DFT results

We ran r2SCAN + Kubo-Greenwood on PBEsol geometries on randomly placed Cl atoms on Rh sites in RhAl [Pm-3m] (6.1 per 100 lattice sites, or 12% of the Rh sites, atoms at rest, averaged over directions) (remark: not checked against measurements; many defects may have changed form on relaxing) and found that its residual resistivity is 187 μΩ cm and its residual resistivity per defect concentration is 30 μΩ cm per % of sites.